Computed values

DFT (r2SCAN) run on intermetallic BaCu3Al2 (201) surface (#65) finished: specific surface energy = 0.79 J m⁻²
hybrid DFT (HSE06) run on M-neodymium orthotantalate (remark: 4f levels left out) finished: computed VBM–CBM gap = 5.68 eV
DFT (r2SCAN) run on titanium cobalt arsenide TiCoAs (#62) finished: mass per unit volume = 7.57 g/cm3, energy relative to competing phases = 95 meV atom⁻¹, cohesive energy = 4.86 eV/atom, density of states at the Fermi energy = 0.19 per eV per atom
DFT (r2SCAN) run on B31 manganese monophosphide (011) surface finished: specific surface energy = 1.33 J m⁻²
DFT (r2SCAN) run on barium palladium oxide Ba8Pd8O23 (#2), (001) face, on: cation finished: E_ads (CO, metal/metalloid ion site) = -1.25 eV, E_ads (H2O, metal/metalloid ion site) = -1.07 eV, E_ads(CO) − E_ads(H2O) on a metal or metalloid ion = -0.18 eV
r2SCAN0 run on calcium silver oxide Ca15AgO16 (#12) (remark: the magnetic order is undecided) finished: total magnetic moment per atom = 0.03 μB per atom
DFT (r2SCAN) run on LuLaSiO5 (#14) finished: mass per unit volume = 6.52 g/cm3, energy relative to competing phases = 11 meV atom⁻¹, cohesive energy = 6.99 eV/atom
hybrid DFT (HSE06) run on GeAs2Te4 (P63mc) finished: computed VBM–CBM gap = 0.00 eV
DFT (r2SCAN) run on intermetallic Zr2VAl3 (11-22) surface (#194) finished: specific surface energy = 1.88 J m⁻²
DFT (r2SCAN) run on calcium iridium nitride Ca3IrN (#63), (131) face finished: work function φ = 2.48 eV
DFT (r2SCAN) run on ScHfVAl3 (R3m), (01-12) surface finished: specific surface energy = 1.91 J m⁻²
DFT (r2SCAN) run on titanium tungsten silicide Ti3W2Si3 (#193) finished: mass per unit volume = 8.19 g/cm3, energy relative to competing phases = 63 meV atom⁻¹, cohesive energy = 6.09 eV/atom, density of states at the Fermi energy = 0.46 per eV per atom
r2SCAN+rVV10 run on rutile TiO2 (P42/mnm) finished: ΔHf = -3.37 eV/atom [lab value: formation enthalpy -218 kcal/mol (rutile, 298 K)]
r2SCAN+rVV10 run on magnesium tantalum selenide MgTa6Se3 (#139) finished: bulk modulus B0 = 80 GPa
DFT (r2SCAN) run on intermetallic Ni2IrPt (#166) finished: bulk modulus B0 = 247 GPa
DFT (r2SCAN) run on intermetallic Y3Zr2InSn2 (#63) finished: mass per unit volume = 6.33 g/cm3, energy relative to competing phases = 23 meV atom⁻¹, cohesive energy = 4.75 eV/atom, density of states at the Fermi energy = 0.41 per eV per atom